{"formula": "Mg interstitial in a-Mo₂C", "case": "optimized from starting points in the largest free-volume pockets, avg. over sites", "xc": "r2SCAN", "remark": "not checked against measurements; a learned potential made the glass", "solution energy (against bulk Mg) [eV]": 1.75}
{"formula": "MoC", "sg": "P6̄m2", "case": "Ge replacing Mo", "xc": "PBEsol on r²SCAN geometries", "remark": "not checked against measurements", "solution energy (against bulk Ge and bulk Mo) [eV]": 4.95}
{"formula": "amorphous MgAl2O4", "case": "one triplet O2 molecule, at one cell's lowest site, centred 2.29 Å from the nearest atom of the undisturbed glass, closest contact O to Mg 2.24 Å", "xc": "r²SCAN+rVV10", "remark": "not checked against measurements; a learned potential made the glass; bonds of the glass change; the search can miss sites where the gas takes an electron or reacts", "solution energy (from the free gas, negative if bound) [eV]": 0.27, "zero-point correction to the solution energy [eV]": 0.05}
{"formula": "TaB₂", "sg": "P6/mmm", "case": "F at an interstitial site, lowest-energy site, F coordinated by 1 B, relative to gas-phase F₂", "xc": "PBEsol on rescaled r²SCAN geometries", "remark": "not checked against measurements; the real crystal is probably full of vacancies, unlike this ideal one", "solution energy (without zero-point energy) [eV]": 3.52, "solution energy (with zero-point energy from r2SCAN) [eV]": 3.57}
{"formula": "Nb₂N", "sg": "P3̄1m", "case": "Ta at an interstitial site", "xc": "optB86b-vdW on r²SCAN geometries", "remark": "not checked against measurements; a lower, disordered structure isn't counted; it pushes an atom of Nb off its site", "solution energy (against bulk Ta) [eV]": 7.61}
{"formula": "RuTi", "sg": "Pm3̄m", "case": "Au replacing Ru, chemical potentials bounded by the elemental phases or spontaneous vacancy formation, competing compounds not considered", "xc": "RPBE on r²SCAN geometries", "remark": "not checked against measurements", "solution energy (Ru-rich, Au from bulk Au) [eV]": 1.54, "solution energy (Ti-rich, Au from bulk Au) [eV]": 0.06}
{"formula": "RuAl", "sg": "Pm-3m", "case": "La on Al's site", "xc": "r2SCAN", "remark": "not checked against measurements", "solution energy (against bulk La and bulk Al) [eV]": 3.03}
{"formula": "Ir", "sg": "Fm3̄m", "case": "Ca at a substitutional site", "xc": "PBEsol on r²SCAN geometries", "remark": "not checked against measurements", "solution energy (against bulk Ca) [eV]": 0.69}
{"formula": "RhAl", "sg": "Pm3̄m", "case": "vanadium replacing Rh, chemical potentials bounded by the elemental phases or spontaneous vacancy formation, competing compounds not considered", "xc": "r2SCAN", "remark": "not checked against measurements", "solution energy (Rh-rich, V from bulk V) [eV]": 1.62, "solution energy (Al-rich, V from bulk V) [eV]": -0.16}
{"formula": "Ni₃Si", "sg": "Pm3̄m", "case": "Ir replacing Si, chemical potentials bounded by the elemental phases or spontaneous vacancy formation, competing compounds not considered", "xc": "r2SCAN", "remark": "not checked against measurements", "solution energy (Ni-rich, Ir from bulk Ir) [eV]": 1.26, "solution energy (Si-rich, Ir from bulk Ir) [eV]": 3.00}
{"formula": "Ta", "sg": "Im-3m", "case": "Cr on Ta's site", "xc": "RPBE on r²SCAN geometries", "remark": "not checked against measurements", "solution energy (against bulk Cr) [eV]": 0.38}
{"formula": "RuSi", "sg": "Pm-3m", "case": "Nb on Ru's site", "xc": "optB86b-vdW on r²SCAN geometries", "remark": "not checked against measurements; may not be converged with the cell's size", "solution energy (against bulk Nb and bulk Ru) [eV]": 1.26}